DFT results

| Formula | Symmetry | Method | ν (Hill average) | Polycrystalline longitudinal elastic wave velocity vl [km/s] | Aggregate shear-wave velocity VS [km/s] | ΘD (elastic) [K] |
|---|---|---|---|---|---|---|
| Mo2RuTi | Immm | GGA-PBEsol | 0.300 | 6.507 | 3.478 | 471.3 |